Calculated properties

| formula | space group | case | theory | remark | result |
|---|---|---|---|---|---|
| gaseous RuCpMe(CO)2 | - | name: dicarbonyl(cyclopentadienyl)(methyl)ruthenium | G0W0@ωB97X-D3(BJ)//ωB97X-D3(BJ) | not checked against measurements | binding energy of the occupied level numbered 1 from the HOMO, degenerate sets counted once 8.3 eV; binding energy of the occupied level numbered 2 from the HOMO, degenerate sets counted once 8.4 eV; binding energy of the occupied level numbered 3 from the HOMO, degenerate sets counted once 9.1 eV; binding energy of the occupied level numbered 4 from the HOMO, degenerate sets counted once 9.7 eV; binding energy of the occupied level numbered 5 from the HOMO, degenerate sets counted once 10.1 eV; binding energy of the occupied level numbered 6 from the HOMO, degenerate sets counted once 10.7 eV |
| Mg substituting for Ni at the coincidence interface of NiAl(110) with O-terminated α-quartz SiO2(0001) | - | substituting for Ni 1.1 Å from the interface plane, one solute atom per 1.74 nm², matched at 15:8 surface cells, rotated by 30°, SiO2 strained by 2.9% and 0.8% | DFT-r2SCAN | not checked against measurements; an idealized interface, with no sites tried inside the SiO2; the partner has distorted | segregation energy relative to a substitutional site in bulk NiAl (negative = favorable segregation) -2.74 eV |
| sinoite (disilicon dinitride oxide) | - | copper replacing silicon, net spin 4 μB at charge +1 and 3 μB at charge 0 | HISS | this method missed its lab check | (0/1+) thermodynamic transition level above the valence band edge 1.04 eV; (0/1+) thermodynamic transition level below the conduction band edge 6.39 eV |
| cubic tungsten | No. 229 | atomic oxygen adsorbed on the (110) surface, unreconstructed, with the step along [1-11], on the vicinal (5 4 -1) surface with terraces 11.6 Å wide, one O per 8.2 Å of step, with O at the step, bonded to 1 W of the terrace and 2 W of the step's foot | DFT-PBEsol | not checked against measurements; on a coarse k-mesh; may be a saddle | site energy referenced to the most favourable position at the step 1.15 eV |
| extra La atom in densified amorphous SiO2 | - | charge 0, mean over cells' lowest sites | DD-PBE0 on r²SCAN geometries | not checked against measurements; the glass is a bond-switching model; charge or spin leaves the guest in some cells | solution energy relative to a free lanthanum atom -3.37 eV |
| TaCl5 adsorbed on amorphous HfO2 with 6.7 F per nm² | - | coverage 0.84 per nm², intact | r²SCAN+rVV10 | one small patch, and a learned potential made the glass; the surface is metastable, as it has a lower form | total Bader charge summed over the adsorbate atoms, net of nuclear charge 0.02 e; vacuum level shift upon adsorption -0.29 eV |
| ZrSiO4 | I41/amd | F on O's site next to interstitial H, charge -1, spin 1/2, about C1 symmetry, nucleus: Zr with 7 O at 2.19 to 2.35 Å and 1 F at 2.30 Å, with the most spin | PBEsol on HSE06 geometries | not checked against measurements | ⁹¹Zr quadrupole coupling constant C_Q -32.9 MHz |
| B atom replacing Si at the coincident-lattice interface between tetragonal MoSi2(110) and the (0001) face of Ti | - | substituting for Si 0.5 Å from the interface plane, one solute atom per 0.71 nm², matched at 4:9 surface cells, rotated by 0.1°, Ti strained by 2.8% and 2.5% | DFT-r2SCAN | not checked against measurements; an idealized interface, with no sites tried inside the Ti; a lower structure may exist; a lower, rearranged form isn't counted | segregation energy relative to a substitutional site in bulk MoSi2 (negative = favorable segregation) -0.32 eV |
| zincblende SiGe | - | copper replacing silicon, an ordered alloy, net spin 0 μB at charge -1 and 1 μB at charge -2 | DD-r²SCAN + one-dimensional multiphonon theory with HSE06 coupling | the spin is unsure; other routes probably dominate; such values missed their lab check badly, and real capture can be far faster | direct non-radiative multiphonon capture cross-section for electrons at 300 K, defect initially in charge state -1 2e-21 cm² |
| monoclinic IGZO | No. 10 | fluorine replacing oxygen neighboring an interstitial fluorine atom, with its cations ordered, on the O site with 2 Ga + 2 Zn neighbours at a mean 1.99 Å, net spin 1 μB at charge +1 and 0 μB at charge 0 | DFT-HSE06 | - | (0/1+) thermodynamic transition level above the valence band edge 0.50 eV; (0/1+) thermodynamic transition level below the conduction band edge 2.52 eV |
| amorphous indium gallium oxide with an atomic In:Ga ratio of 1:2 | - | Ga atom (bonded to 4 O; 2.92 Å from the defect) at interstitial H (charge -1; as a hydroxyl; nearest metals Ga at 2.3 Å, Ga at 2.5 Å, In at 2.5 Å, Ga at 2.9 Å and In at 3.0 Å) | DFT-r2SCAN | such values missed their lab check; a learned potential made the glass; metals trap two of the electrons, and in HSE06 such forms are almost never as stable as charge +1; includes a lasting rearrangement of the glass | ⁷¹Ga C_Q -13.6 MHz; η_Q 0.40 |
| CH2OH coadsorbed with EtCp on Mo(110) (EtCp preadsorbed at 2.3 nm⁻²) | - | 1.75 nm² cell | rev-vdW-DF2 | - | q_Bader(ads) -0.56 e; adsorbate-induced work function change -0.01 eV; highest-frequency harmonic mode of the adsorbate 3546 cm⁻¹ |